When amorphous Y0.8Zr0.2O1.16N0.29 on 4H-SiC is calculated with dielectric-dependent PBE0 (remark: a learned potential made the glass), the computed insulator gap is 3.992 eV.
We ran dielectric-dependent PBE0 on a-Hf0.9Lu0.1O1.95 on 1L-MoTe2 (remark: a learned potential made the glass; this method failed its lab check) and found that its computed insulator gap is 6.189 eV.
When a-Zr0.9P0.1O2.05 on Si is calculated with dielectric-dependent PBE0 (remark: a learned potential made the glass; this method failed its lab check), the computed insulator gap is 5.795 eV.
When a-AlO1.09N0.27 on GaAs is calculated with dielectric-dependent PBE0 (remark: a learned potential made the glass; this method failed its lab check), the computed insulator gap is 5.925 eV.
When a-Sc0.9Mg0.1O1.45 on GaN is calculated with dielectric-dependent PBE0 (remark: a learned potential made the glass), the computed insulator gap is 5.967 eV.
We ran dielectric-dependent PBE0 on a-Zn0.7Zr0.3O1.3 on GaN (remark: a learned potential made the glass) and found that its computed insulator gap is 4.202 eV.
We ran dielectric-dependent PBE0 on amorphous Y0.8Hf0.2O1.16N0.29 on GaN (remark: a learned potential made the glass) and found that its computed insulator gap is 4.256 eV.
When amorphous B2Ba2O5 on GaN is calculated with dielectric-dependent PBE0 (remark: a learned potential made the glass), the computed insulator gap is 5.953 eV.
When a-Ti0.9Y0.1O1.95 on Si is calculated with dielectric-dependent PBE0 (remark: a learned potential made the glass; this method failed its lab check), the computed insulator gap is 4.659 eV.
When a-HfTiO4 on 4H-SiC is calculated with dielectric-dependent PBE0 (remark: a learned potential made the glass), the computed insulator gap is 5.131 eV.
We ran dielectric-dependent PBE0 on amorphous Si0.6Ta0.4O1.6N0.4 on monolayer MoTe2 (remark: a learned potential made the glass; this method failed its lab check) and found that its computed insulator gap is 5.468 eV.
We ran dielectric-dependent PBE0 on a-Zn0.6Al0.4O0.73N0.31 on 4H-SiC (remark: a learned potential made the glass) and found that its computed insulator gap is 3.610 eV.
When a-Ge0.8Mg0.2O1.8 on GaN is calculated with dielectric-dependent PBE0 (remark: a learned potential made the glass), the computed insulator gap is 6.086 eV.
When a-In0.6Si0.4O1.46N0.16 on 4H-SiC is calculated with dielectric-dependent PBE0 (remark: a learned potential made the glass), the computed insulator gap is 3.804 eV.
We ran dielectric-dependent PBE0 on a-HfO1.71N0.19 on InGaAs2 (remark: a learned potential made the glass; this method failed its lab check) and found that its computed insulator gap is 5.296 eV.
When a-SiO2 on InAlAs2 is calculated with dielectric-dependent PBE0 (remark: a learned potential made the glass; this method failed its lab check), the computed insulator gap is 9.830 eV.